First-principles data

At the r2SCAN meta-GGA level, YNiH3 (Cmcm, no. 63) shows a total magnetic moment per atom of 0.17 μB/atom.
According to vdW-DF-cx, Li2PtH2 (I4/mmm, no. 139) has a formation energy of -0.47 eV per atom.